With r2SCAN, we obtain for Sr2AgAu3Sn4 in P-4m2 a hyperbolic bandwidth of 0.00 eV and a mean interband ε″ (800–2500 nm) of 27.

Calculations on orthorhombic Sc5Zr5As6 in #38 with r2SCAN yield a distance between the nearest scandium and arsenic atoms of 2.69 angstrom, a distance between the nearest zirconium and arsenic atoms of 2.72 angstrom and a minimum Zr–Zr interatomic distance of 2.79 angstrom.

Calculations on Ba2HgO2Br2 in C2/m with r2SCAN+rVV10 yield an effective mass of electrons of 0.57 m₀.

Calculations on alpha-CeAl3 in P63/mmc with r2SCAN yield a density of states at the Fermi energy of 0.80 per eV per atom.

With HSE06, we obtain for trigonal Pb2Bi2Se2S3 in #164 a theoretical energy gap of 0.9 eV.

Calculations on trigonal Ca3ZnGe5O14 in #150 with r2SCAN yield a distance between the nearest germanium and oxygen atoms of 1.71 angstrom, a distance between the nearest zinc and oxygen atoms of 2.09 angstrom and a distance between the nearest calcium and oxygen atoms of 2.30 angstrom.

With r2SCAN, we obtain for monoclinic La2RuCu in #11 an unscreened Drude ħω_p of 3.57 eV, a smallest principal Drude plasma energy ħω_p of 2.89 eV, a ħω of the lowest plasmon of 11.43 eV, a percentage of solar radiation absorbed by an opaque slab of 40 %, a fraction of daylight transmitted by a 10-nm-thick film of 16 % and a hyperbolic bandwidth of 0.00 eV.

With r2SCAN, we obtain for tetragonal La2Pt4GaSi3 in #115 a modulus of the gallium nuclear quadrupole coupling e²Qq/h of 19.3 MHz and a position of the highest-frequency peak in the gallium NQR spectrum of 9.66 MHz.

Calculations on monoclinic Ni3Pt2Cu2 in #12 with r2SCAN yield a d ln M/d ln V of 1.39 and a modulus of hydrostatic compression of 200 GPa.

Calculations on CaCuGe2O6 in P21/c with r2SCAN yield an E_form of -1.9 eV atom⁻¹.

With r2SCAN, we obtain for hexagonal BaLaNi4Si2 in #187 (remark: metallic, and in good metals electrons carry most of the heat) a Pugh's ratio B/G of 2.71, a longitudinal elastic wave velocity (vl) of 4.67 km/s, a sound velocity vT (shear mode) of 2.32 km/s, a mean sound velocity vm of 2.61 km/s, a Debye temperature of 293 K and a theoretical minimum κL of 0.74 W m⁻¹ K⁻¹.

With r2SCAN, we obtain for Chevrel phase LiMo6Se8 in R-3 an ε2 at 0.5 eV excluding the intraband (Drude) term of 25, an ε2 at 0.75 eV excluding the intraband (Drude) term of 9.5, an ε2 at 1 eV excluding the intraband (Drude) term of 5.5, an ε2 at 1.25 eV excluding the intraband (Drude) term of 4.8, an ε2 at 1.5 eV excluding the intraband (Drude) term of 3.0 and an ε2 at 2 eV excluding the intraband (Drude) term of 9.5.